Simulation summary

[RPBE at r2SCAN's lattice] tetragonal hafnium orthosilicate (HfSiO4) in I41/amd, phosphorus-boron pair (P_{Si}–B_{Si}), charge 0, Cs symmetry, local vibrational mode: the highest of 6 (remark: its lab check passed, but had no case like this; may lie within the host's longitudinal optical band): harmonic frequency = 1126 1/cm
[r2SCAN+rVV10] bare Pt(111), reaction NMe2* → NMe* + CH3* (ligand's decomposition on a metal; following HNMe2 → NMe2* + H), 1.07 nm² cell (remark: its electronic state is in doubt): TS bond length of the N–C bond that is cleaved = 2.05 Å, lower bound on the TS imaginary frequency = 634 1/cm
[r2SCAN] baddeleyite-type hafnium dioxide, tin-scandium pair (Sn_{Hf}–Sc_{Hf}), charge -1, atom: Sn with 7 O at 2.03 to 2.41 Å, part of the defect: Sn Bader charge q (ground state) = 2.56 e
[RPBE on rescaled rev-vdW-DF2 geometries] Pd substituting for one N atom in the outermost layer of the TiN(100) surface, Pd does not stay on-site when relaxed (remark: the same calculation in rev-vdW-DF2 missed its lab check on pure metals): substitution energy of Pd for N, Pd from solid Pd, N returned to gaseous NH3 minus 3/2 H2 = 0.96 eV, segregation energy relative to the equivalent site 4.3 Å below the surface (negative if this site is favored) = -4.49 eV
[PBEsol] SnS-type monolayer SiGeSe2 with Si and Se in the upper half and Ge and Se in the lower half, undistorted form, lattice and atoms fully relaxed (remark: not checked against measurements; the gap closes, so it's sensitive to the k-mesh): energy relative to the polar phase = 37.93 meV per 4-atom cell
[HSE06 on r2SCAN geometries] amorphous GaZnO_x (Ga/Zn = 5/1), Ga atom (bonded to 5 O; 3.04 Å from the defect) at an O vacancy holding two H (charge +2; as one H on metal and a hydroxyl; the missing O was bonded to 3 Ga; nearest metals Ga at 1.6 Å, Ga at 2.6 Å, Ga at 3.0 Å, Ga at 3.3 Å and Ga at 3.3 Å) (remark: such values missed their lab check; a learned potential made the glass): C_Q(⁷¹Ga) = -16.1 MHz
[DD-PBE0 on HSE06 geometries] wurtzite aluminium nitride in P63mc, substitutional cobalt impurity at the aluminum site, charge +1, spin 5/2, about C3v symmetry, nucleus: Co with 4 N at 1.90 Å, part of the defect and with the most spin: net unpaired spin inside the atomic Voronoi polyhedron = 3.160 electrons
[PBEsol ΔSCF on r2SCAN+rVV10 geometries] clean, distorted cubic TaN(100) surface, C atom (bonded to 2 H and 2 C; 3.0 Å above the adsorbate-free surface's top heavy atom) of intact adsorbed BuSH, adsorbed at a surface density of 0.65 × 10¹⁴ per cm² (remark: not checked against measurements; the thin slab distorts; the surface is metastable, as it has a lower form; the slab is probably too thin, so it may be 0.4 eV off; the hole is probably overscreened in this small cell): core-level C 1s binding-energy shift (relative to C bonded to 2 H and 2 C in gaseous BuSH, 1.52 and 1.53 Å from its heavy neighbours, after adding the adsorbate-free surface's work function) = -1.30 eV
[r2SCAN+rVV10] bare Ge(100), with buckled dimers (p(2×2)), N atom (in C6H18N3Zr; bonded to 2 C and Zr; one of 2 alike) of the adsorbed product of the step Zr(NMe2)4 → Zr(NMe2)3* + NMe2*, coverage 0.78 per nm² (remark: the product may have lower forms): N-C bond distance = 1.45 Å, N-Zr bond distance = 2.02 Å, z coordinate relative to the highest non-hydrogen atom of the slab without adsorbate = 3.3 Å
[PBEsol on HSE06 geometries] 4H-carborundum, silicon-aluminum pair (Si_{C}–Al_{Si}), 4H polytype, charge 0, spin 1/2, on the quasi-cubic site of C and the quasi-cubic site of Si, about C3v symmetry, nucleus: Si with 4 C at 1.90 Å, 3.2 Å from the atom with the most spin: net unpaired spin inside the atomic Voronoi polyhedron = 0.004 electrons
[ωB97X-D3(BJ)] reactant-side complex in the gas-phase protolytic ligand exchange MoI4 + HN(CH3)2 → Mo(N(CH3)2)I3 + HI, triplet multiplicity: entropy with respect to the infinitely separated reactants (298 K, 1 bar) = -167.2 J/(mol K), Hirshfeld charge of the first reactant fragment = -0.16 e, N_α − N_β on the first reactant fragment = 1.96
[rev-vdW-DF2] RuF5 on B/Ru(0001) at an B precoverage of 23.6 atoms/nm², surface cell area 1.02 nm² (remark: this method missed its lab check on clean surfaces; the surface itself rearranges; the layer rearranges into a higher form than its reference, and a lower one may exist; an adsorbed state may be short-lived; it may split as it lands; the layer has a lower arrangement that the search missed; the search may have missed a lower arrangement of the layer): adsorption energy, with more negative values meaning stronger binding = -5.33 eV, shift in adsorption energy vs. the clean surface (positive if weaker) = -0.90 eV
[HSE06 ΔSCF] SiO2 on polar Al0.25Ga0.75N surfaces, Ga atom (bonded to 3 N at 1.90 to 1.96 Å and 1 F at 1.99 Å; bonded to the added F; 0.9 Å into the Al0.25Ga0.75N from the interface at the metal face (0001) of Al0.25Ga0.75N) at a Ga dangling bond (backed by three N) with added F (charge 0; 0.2 Å into the Al0.25Ga0.75N from the interface at the metal face (0001) of Al0.25Ga0.75N) in a stack (remark: atoms' shifts narrowly missed their lab check; one small model of the interface): Ga 2p core-level shift relative to the same atom in the defect-free structure = 1.13 eV
[PBE0-D3(BJ)/SMD//B3LYP-D4] the aqueous cleavage of the Si-O bond of Si(OH)3-OAs(OH)2 (a cluster model of arsenic-doped oxide) by HF with H3PO4, 3 further explicit waters, etchant at 1 mol/L, its parts already together, associative path (remark: this method missed its lab check; the change with temperature is unreliable): log10 of the Eyring rate constant per bond (s⁻¹) at 80 °C and 1 M preassociated etchant = 4.0, log10 of the Eyring rate constant per bond (s⁻¹) at 160 °C and 1 M preassociated etchant = 3.4
[r2SCAN on r2SCAN+rVV10 geometries] β-Si3N4 (0001) surface without adsorbates, surface N atom (bonded to 3 Si; 0.4 Å below the adsorbate-free surface's top heavy atom; N-Si 1.72 to 1.90 Å; one of 2 alike) beside reacted SF6 (split into F2S (on N) and 4 × F (on Si)), adsorbed at a surface density of 0.67 × 10¹⁴ per cm² (remark: the surface is metastable, as it has a lower form; other products may be lower): ground-state q_Bader(N) = -2.24 e, N Bader charge (core-hole state, incl. hole charge) = -1.68 e
[r2SCAN with semicore states] amorphous InZnO_x (In/Zn = 1/2), O atom (bonded to 1 In and 3 Zn at 1.96 to 2.23 Å), pristine, quenched model 5 (remark: such values missed their lab check; a learned potential made the glass): C_Q(¹⁷O) = 3.77 MHz
[HSE06-D3(BJ)//r2SCAN+rVV10] fluorinated α-Al2O3(0001) with 15.3×10¹⁴ F/cm², ligand transfer F* + TaCl5 → Cl* + TaFCl4, which hands Cl to a top Al atom (originally bonded to 3 O and 3 F), 1.37 nm² surface cell (remark: r2SCAN+rVV10 missed its lab check on barriers; a lower path may exist; a surface atom is also pulled from its site; the product has a lower form): maximum energy climb along the path through desorption, from any state to a later one = 3.06 eV
[HSE06] wurtzite ZnO in P63mc, Cr on Zn's site, in its lowest form at each charge (remark: not checked against measurements): algebraically smallest eigenvalue of P_ij, the elastic dipole tensor, in the +2 charge state with E_F at the valence-band edge (positive if the crystal expands) = 3.4 eV, middle of the three eigenvalues of the elastic dipole P, charge state q = +2, Fermi level pinned at the VBM, P > 0 for expansion = 6.0 eV, largest elastic dipole eigenvalue at charge +2, Fermi energy at the valence-band maximum (positive if the lattice expands) = 6.0 eV
[r2SCAN] zinc-blende gallium(III) arsenide in F-43m, silicon-copper pair (Si_{Ga}–Cu_{Ga}), charge -1, Cs symmetry, atom: the defect's Si, with 4 As as neighbours: largest principal self-force constant with all other atoms frozen = 12.6 eV/Å², intermediate principal value of the onsite force-constant tensor Φ_ii (all other atoms clamped) = 11.4 eV/Å², on-site IFC (softest axis, other atoms fixed) = 11.3 eV/Å²
[PBEsol] lone Co ad-atom on Ir(110) (remark: the same calculation in r2SCAN+rVV10 missed its lab check on barriers): hopping diffusion barrier E_hop along the lowest-barrier direction = 0.670 eV, hopping diffusion barrier E_hop along the next-easiest direction after the easiest = 1.399 eV, activation barrier for atomic exchange between the adatom and the surface layer = 1.232 eV
[PBEsol on HSE06 geometries] interface model of orthorhombic Hf0.5Zr0.5O2(100) on a-SiO2, O vacancy with added 2 F (charge +1; spin moment 1 μB; at the interface; nearest its centre are F at 1.0 Å, Hf at 1.5 Å and F at 1.6 Å) in a stack (remark: atoms' shifts narrowly missed their lab check; one small model of the interface; the alloy is an ordered stand-in): defect-induced initial-state O 1s core-level shift for one atom 2.9 Å from the defect center = 0.30 eV, defect-induced initial-state Zr 3d core-level shift for one atom 3.0 Å from the defect center = 0.24 eV, defect-induced initial-state O 1s core-level shift for one atom 3.1 Å from the defect center = 0.02 eV, defect-induced initial-state Si 2p core-level shift for one atom 3.2 Å from the defect center = 0.11 eV, defect-induced initial-state O 1s core-level shift for one atom 3.2 Å from the defect center = 0.06 eV, defect-induced initial-state O 1s core-level shift for one atom 3.3 Å from the defect center = 1.18 eV
[ωB97M-V/SMD//B3LYP-D4] reaction of VO(OH)2–OVO(OH)2 (model compound for V2O5) with HF and the H3O⁺ ion that cleaves the V–O linkage in water, 3 more waters included explicitly, 1 mol dm⁻³ etchant with its components already associated, metal first takes up the new ligand (remark: this method missed its lab check; no saddle was found, so a constrained structure stands in for it; a structure keeps a stray imaginary mode; includes the metal's uptake of water; the metal may hold too few waters; forms with a further bridge, which can be much lower, were left out): Gibbs energy of the V–O cleavage transition state (TS2) at 25 °C measured from the reactants at infinite separation = 27.1 kJ/mol
[r2SCAN with semicore states] a-InGaZnO (In:Ga:Zn = 4:1:1), 102 O atoms, pristine, quenched model 6 (remark: such values missed their lab check; a learned potential made the glass): all-site mean magnitude of C_Q (e²qQ/h) for ¹⁷O = 3.29 MHz, mean abs(C_Q) of ¹⁷O (39 sites, O–metal CN = 3) = 4.58 MHz, mean abs(C_Q) of ¹⁷O (60 sites, O–metal CN = 4) = 2.51 MHz, mean abs(C_Q) of ¹⁷O (3 sites, O–metal CN = 5) = 1.94 MHz
[HSE06 on r2SCAN geometries] diamond:Sn (Fd-3m host, 3.12% Sn occupancy of the C sites, 5.5×10²¹ dopants per cm³), periodically repeated neutral dopants, lattice constants fixed at the undoped r2SCAN values, no SOC (remark: not checked against measurements): E_V(doped) − E_V(undoped) with the host cores aligned = 0.773 eV, unfolded spectral weight of the valence band maximum = 62 %, Sn-projected weight of the valence-band edge = 17 %, doping-induced conduction band edge shift (aligned at the host cores) = -0.012 eV, CBM spectral weight = 85 %, Sn contribution to the conduction band minimum = 8.8 %
[HSE06] rutile stannic oxide in P42/mnm, substitutional iron impurity at the tin site, ground-state structure at each charge state q (remark: the supercell may bias an open shell's anisotropy; not checked against measurements): ∂E^f/∂ε_biax, (001) plane, tensile ε > 0, q = -1, E_F = VBM = 11 meV/%, rate of change of formation energy with axial tensile strain, stress applied along [100] only, charge -1, electron chemical potential at the valence band maximum = 2 meV/%
[rev-vdW-DF2] a bilayer of WSiGeN4 (N-Si-N-W-N-Ge-N from the bottom) on MoSi2N4 sliding from AbBcBbA BcCaCcB to AbBcBbA CaAbAaC stacking, sites lettered from the bottom, anions in capitals, strained to a common lattice (remark: not checked against measurements; this method probably binds layers somewhat too strongly): interlayer binding energy (in AbBcBbA CaAbAaC stacking) = 23.13 meV/Å², sliding barrier (out of AbBcBbA CaAbAaC stacking) = 12.31 meV per unit cell, sliding barrier per area (out of AbBcBbA CaAbAaC stacking) = 1.655 meV/Å², sliding barrier (out of AbBcBbA BcCaCcB stacking) = 12.27 meV per unit cell
[r2SCAN] hexagonal beryllia (BeO) in P63mc, wurtzite phase, under pure shear stress on the (10-10) plane in the [-12-10] direction: minimum phonon frequency over q-points commensurate with a small supercell at a shear strain of 24.5% (excluding acoustic modes at Γ, imaginary given as negative) = 6.31 THz
[G0W0@ωB97X-D3(BJ)//ωB97X-D3(BJ)] gaseous H2S2, name: disulfane (remark: not checked against measurements): binding energy of occupied level 5 counted down from the HOMO, degenerate levels counted once = 21.3 eV, binding energy of occupied level 6 counted down from the HOMO, degenerate levels counted once = 25.1 eV
[HSE06] 1T-hafnium disulphide, substitutional boron impurity at the sulfur site (remark: not converged with the cell's size; an unsure finite-size correction): charge-state transition level (5+/3+) referenced to the VBM = 0.89 eV, charge-state transition level (5+/3+) under the CBM = 0.97 eV
[PBE0-D3(BJ)/SMD//B3LYP-D4] breaking of the germanium–silicon bond of GeH(SiH3)(OH)-SiH3, a cluster mimicking SiGe, by the F⁻ anion with the NH4⁺ cation in water, 3 additional explicit water molecules, 1 M preassociated etchant, direct pathway without adduct formation (remark: this method missed its lab check; the change with temperature is unreliable; rough, as its top isn't a saddle; ωB97M-V's barriers for Ge and SiGe are far above those from measured etch rates): log10 of the Eyring rate constant per bond (s⁻¹) at 80 °C and 1 M preassociated etchant = -8.7
[LAK on r2SCAN geometries] AlP (F-43m) with Sn replacing 1.56% of the Al atoms (3.8×10²⁰ cm⁻³), periodically repeated neutral dopants, lattice constants fixed at the undoped r2SCAN values, no SOC (remark: not checked against measurements): E_V(doped) − E_V(undoped) with the host cores aligned = -0.020 eV, unfolded spectral weight of the valence band maximum = 99 %, Sn-projected weight of the valence-band edge = 0.3 %, doping-induced conduction band edge shift (aligned at the host cores) = -0.035 eV, CBM spectral weight = 99 %, Sn contribution to the conduction band minimum = 3.4 %
[ωB97M-V//ωB97X-D3(BJ)] gas-phase dissociation Pt(OH)(hfac) → Pt(hfac) + OH, hfac: hexafluoroacetylacetonato (remark: not checked against measurements): BDE at 0 K = 3.38 eV